sodium disilicate (Na2Si2O5) [P21]; r2SCAN meta-GGA; low-frequency dielectric constant: 4.9
Bi2FeGaO6 [Pc]; r2SCAN+U, with HSE06's ε∞; low-frequency dielectric constant: 40.4
PZT 75/25 (Pb4Zr3TiO12) [R3m]; HSE06 hybrid DFT; low-frequency dielectric constant: 115.9 [observed: PbZr0.75Ti0.25O3 (alloy): static permittivity 380 (ceramic, doped with 1 mol% Nb2O5)]
KHI2 [I4/mcm]; r2SCANh; low-frequency dielectric constant: 11.1
MoB2O6 [C2]; HSE06 hybrid DFT; low-frequency dielectric constant: 3.8
Na3Li2Cu3Ti4O12 [C2/m]; r2SCANh; low-frequency dielectric constant: 22.9
monoclinic yttrium oxytungstate; r2SCANh; low-frequency dielectric constant: 19.2
Na9Li3Fe6(PO4)8 [R3]; r2SCAN+U, with HSE06's ε∞; low-frequency dielectric constant: 8.0